{"formula": "α-quartz SiO₂(0001) with a geminal silanol surface concentration of 9.7 × 10¹⁴ cm⁻²", "case": "Cl atom (bonded to Ga; one of 3 alike) of intact adsorbed GaCl3, 0.70 nm⁻² coverage", "xc": "r²SCAN+rVV10", "bond length Cl-Ga [Å]": 2.15, "height above the adsorbate-free surface's top heavy atom [Å]": 2.0}